Computed values

formula, system, theory, remark, result
aqueous-phase scission of the silicon–oxygen bond in SiF3-OSiF3 (a molecular model for SiO2) by HF, "3 additional explicit water molecules, 1 M etchant, associative mechanism", ωB97M-V/SMD//B3LYP-D4, "this method missed its lab check; no saddle was found, so a constrained structure stands in for it", "electronic energy at the third saddle point (breaking Si···O bond, transfer of H) with the separated reactants taken as zero -57.0 kJ/mol"
Hf_In + H near the interface of amorphous HfO2 on amorphous In2O3, 3.0 Å into the a-In2O3 from interface 1, HSE, one site in one model; one charge is only metastable; the glass itself may hold the carrier; includes a wider rearrangement of the stack; this method missed its lab check, thermodynamic charge-state transition energy (+4/+3) measured from the valence band top of amorphous In2O3 2.29 eV
CO/Ir(111), A = 1.03 nm², RPBE//rev-vdW-DF2, -, "coverage-averaged adsorption energy at 13.6/nm², per adsorbate, negative when stable -1.01 eV; coverage-averaged adsorption energy at 15.5/nm², per adsorbate, negative when stable -0.81 eV"
amorphous SiO2 film surface with an areal OH density of 4.1/nm², "reaction Ru(C6H6)(chd) → Ru(C6H6)* + chd (Ru(C6H6)(chd) = (benzene)(1,3-cyclohexadiene)ruthenium) at a full inhibitor layer of acetic acid (bound by AcOH + OH* → C2H3O2* + H2O; 3.4 per nm²), less one molecule per cell,, surface cell area 1.45 nm², p = 10 Pa", transition-state theory on r2SCAN+rVV10, "not checked against measurements; from a constrained structure, not a true saddle; one patch of a glass that a learned potential made; the constraint may raise the top; the slab has a lower form; the true top may be higher; with estimated vibrations", log10 of the frequency factor for reaction of the adsorbed molecule in s⁻¹ at 250 °C 12.8; decadic logarithm of the rate coefficient in s⁻¹ for reaction out of the adsorbed state at 250 °C -16.2